Calculated properties

SnFe3Zr2 (P63/mmc), 119Sn nuclear gamma resonance (NGR) spectrum by r²SCAN -> Sn IS vs. CaSnO3 or SnO2 1.45 mm/s, Sn Mössbauer ΔEQ 0.18 mm/s, principal EFG component Vzz at the Sn site -2.19 ×10²¹ V/m², electric field gradient asymmetry η at the tin nucleus 0.00
MnBPO6H2 (P3221) by r²SCAN+U -> average Bader volume of Mn 10.5 Å³, average Bader volume of H 1.9 Å³, average Bader volume of B 1.1 Å³, average Bader volume of P 2.8 Å³, average Bader volume of O 14.7 Å³
In3Pt2Mg (Pmc21) by r²SCAN -> Drude plasma frequency 4.06 eV, vF,rms 7.11 ×10⁵ m/s, resistivity–mean free path product (ρλ) 22.5 ×10⁻¹⁶ Ω m², minimum plasma frequency 3.00 eV, maximum plasma energy ħω_p 5.12 eV, product of resistivity and electron mean free path along the most favourable axis 15.1 ×10⁻¹⁶ Ω m²
AuNbZrHf (P4mm) by r²SCAN -> Hf-5d N(EF) per eV per Hf atom 0.89, Zr-4d N(EF) per eV per Zr atom 0.94, Nb-4d N(EF) per eV per Nb atom 1.07, Au-5d N(EF) per eV per Au atom 0.14
Ca12Al14O33 (I-4) by r²SCAN -> atomic volume 14.5 Å³ per atom
AuYOSe (P21) by HSE -> calculated energy gap 2.69 eV
Ni2ZrLaGe2 (P-3m1) by r²SCAN -> ΔEf -0.81 eV/atom
MnMg4N4 (P-1) by r²SCAN -> principal EFG component Vzz at the Mn site -8.79 ×10²¹ V/m², electric field gradient asymmetry η at the manganese nucleus 0.62, Mn quadrupolar coupling magnitude 70.2 MHz, highest-frequency Mn NQR line 19.8 MHz